Simulation summary

When a two-dimensional (2D) nanosheet of aluminum iodide AlI3 (+1% biaxial strain in its plane) is calculated with PET-MAD-S 1.6 (machine-learned potential), the E(ε) − E(0) is 1.216 meV/atom and the average in-plane stress (tensile positive) is 0.357 N/m.
We ran DFT (PBEsol) on MgCd2SeTe2 (P3m1, No. 156) (-2.4% uniaxial strain along [1-100], other dimensions held) and found that its E(ε) − E(0) is 4.243 meV/atom and its applied uniaxial stress (σ > 0 for tension) is -1.645 GPa.
When the tin silicide SnSi5 (I-4m2, No. 119) (-3.6% uniaxial strain along [100], other dimensions held) is calculated with GFN1-xTB (tight binding), the E(ε) − E(0) is 14.01 meV/atom and the applied uniaxial stress (σ > 0 for tension) is -5.438 GPa.
We ran SevenNet-l3i5 (machine-learned potential) on the palladium gallium bismuth sulfide Pd3GaBiS2 (R-3m, No. 166) (+3% biaxial strain in the (10-10) plane) and found that its E(ε) − E(0) is 4.463 meV/atom and its average in-plane stress (tensile positive) is 1.086 GPa.